formula  symmetry  method  result
orthorhombic Au6CuIn  Amm2  r²SCAN  interband ε2 (0.5 eV) 112; interband ε2 (0.75 eV) 36; interband ε2 (1 eV) 15; interband ε2 (1.25 eV) 7.7; interband ε2 (1.5 eV) 5.7; interband ε2 (2 eV) 7.0
tetragonal HfInIrRh  I-4m2  r²SCAN  interband ε2 (0.5 eV) 19; interband ε2 (0.75 eV) 14; interband ε2 (1 eV) 15; interband ε2 (1.25 eV) 14; interband ε2 (1.5 eV) 15; interband ε2 (2 eV) 20
Mg6PtSn2  Immm  r²SCAN  interband ε2 (3 eV) 18; interband ε2 (5 eV) 4.1
monoclinic B2La3N3  P2/m  r²SCAN  interband ε2 (3 eV) 5.7; interband ε2 (5 eV) 5.1
tetragonal Ir2SbSnSr  P4/nmm  r²SCAN  interband ε2 (0.5 eV) 71; interband ε2 (0.75 eV) 47; interband ε2 (1 eV) 31; interband ε2 (1.25 eV) 24; interband ε2 (1.5 eV) 18; interband ε2 (2 eV) 12
tetragonal AgGa2Rh4Zn  P4/mmm  r²SCAN  interband ε2 (3 eV) 11; interband ε2 (5 eV) 6.4
monoclinic La3N6TaZr2  C2/m  r²SCAN  interband ε2 (0.5 eV) 67; interband ε2 (0.75 eV) 27; interband ε2 (1 eV) 19; interband ε2 (1.25 eV) 14; interband ε2 (1.5 eV) 6.5; interband ε2 (2 eV) 2.4
orthorhombic In3La2Mg2  Cmcm  r²SCAN  interband ε2 (3 eV) 9.7; interband ε2 (5 eV) 6.6
tetragonal CaCu12  I4/mmm  r²SCAN  interband ε2 (3 eV) 9.2; interband ε2 (5 eV) 4.2
orthorhombic C4I8OY9  Pmmn  r²SCAN+rVV10  interband ε2 (3 eV) 3.6; interband ε2 (5 eV) 4.8
monoclinic Br3La6NiOs2  C2/m  r²SCAN+rVV10  interband ε2 (3 eV) 13; interband ε2 (5 eV) 5.1
orthorhombic AlGa2RhSc3Sn2  Amm2  r²SCAN  interband ε2 (3 eV) 20; interband ε2 (5 eV) 9.5
orthorhombic HfN6Zr4  Cmcm  r²SCAN  interband ε2 (3 eV) 3.5; interband ε2 (5 eV) 6.5
tetragonal La2Pd2Pt5Sb  P4/mbm  r²SCAN  interband ε2 (3 eV) 15; interband ε2 (5 eV) 9.9
orthorhombic Cu2InTe3  Imm2  r²SCAN+rVV10  interband ε2 (3 eV) 5.5; interband ε2 (5 eV) 10
orthorhombic GaN4Zr6  Cmcm  r²SCAN  interband ε2 (3 eV) 11; interband ε2 (5 eV) 7.1
orthorhombic OsY3  Pnma  r²SCAN  interband ε2 (0.5 eV) 67; interband ε2 (0.75 eV) 47; interband ε2 (1 eV) 33; interband ε2 (1.25 eV) 22; interband ε2 (1.5 eV) 19; interband ε2 (2 eV) 20
cubic potassium hexaboride (KB6)  Pm-3m  r²SCAN  interband ε2 (0.5 eV) 15; interband ε2 (0.75 eV) 12; interband ε2 (1 eV) 4.2; interband ε2 (1.25 eV) 2.1; interband ε2 (1.5 eV) 1.0; interband ε2 (2 eV) 0.17
monoclinic Hf6Ir5Ru  P2/m  r²SCAN  interband ε2 (0.5 eV) 57; interband ε2 (0.75 eV) 40; interband ε2 (1 eV) 30; interband ε2 (1.25 eV) 32; interband ε2 (1.5 eV) 26; interband ε2 (2 eV) 21
tetragonal As2MgPd7  I4/mmm  r²SCAN  interband ε2 (3 eV) 12; interband ε2 (5 eV) 5.2
MnRuAl2  P4/mmm  r²SCAN  interband ε2 (0.5 eV) 16; interband ε2 (0.75 eV) 16; interband ε2 (1 eV) 17; interband ε2 (1.25 eV) 25; interband ε2 (1.5 eV) 29; interband ε2 (2 eV) 19
MgZrZn2  P4/mmm  r²SCAN  interband ε2 (0.5 eV) 50; interband ε2 (0.75 eV) 51; interband ε2 (1 eV) 50; interband ε2 (1.25 eV) 19; interband ε2 (1.5 eV) 13; interband ε2 (2 eV) 16
cubic Ba2CuMg6Zn  Fm-3m  r²SCAN  interband ε2 (3 eV) 9.8; interband ε2 (5 eV) 2.2
orthorhombic AlMoV6  Amm2  r²SCAN  interband ε2 (0.5 eV) 98; interband ε2 (0.75 eV) 71; interband ε2 (1 eV) 62; interband ε2 (1.25 eV) 48; interband ε2 (1.5 eV) 35; interband ε2 (2 eV) 25
tetragonal Bi3In12Mg  P4/mmm  r²SCAN  interband ε2 (3 eV) 8.8; interband ε2 (5 eV) 1.5
NiPdAl2  P4/mmm  r²SCAN  interband ε2 (3 eV) 13; interband ε2 (5 eV) 7.3
orthorhombic CuRbSSe2Ti  Cmcm  r²SCAN  interband ε2 (3 eV) 4.1; interband ε2 (5 eV) 4.9
cubic MoTaZn4  F-43m  r²SCAN  interband ε2 (3 eV) 22; interband ε2 (5 eV) 7.8
tetragonal AlAu3Ba2Zn4  P-4m2  r²SCAN  interband ε2 (0.5 eV) 80; interband ε2 (0.75 eV) 44; interband ε2 (1 eV) 35; interband ε2 (1.25 eV) 31; interband ε2 (1.5 eV) 26; interband ε2 (2 eV) 17
orthorhombic AlAu3Cu2  Cmmm  r²SCAN  interband ε2 (0.5 eV) 113; interband ε2 (0.75 eV) 41; interband ε2 (1 eV) 17; interband ε2 (1.25 eV) 8.7; interband ε2 (1.5 eV) 5.4; interband ε2 (2 eV) 4.9
tetragonal AuNb3  P4/mmm  r²SCAN  interband ε2 (3 eV) 17; interband ε2 (5 eV) 12
orthorhombic CdRh2Sr2  Immm  r²SCAN  interband ε2 (3 eV) 11; interband ε2 (5 eV) 3.2